DFT results

compound; functional; length of the newly formed Nb–H bond in the first product [Å]; MBO of the newly formed Nb–H bond in product 1; Nb Hirshfeld charge (first product) [e]; new Si–Br bond length in the second product [Å]; Mayer bond order of the second product's new silicon–bromine bond; Si Hirshfeld charge (product 2) [e]
the gas-phase ligand exchange NbBr5 + SiH2Cl2 → NbHBr4 + SiHBrCl2; ωB97X-D3(BJ); 1.69; 0.94; 0.59; 2.19; 1.21; 0.33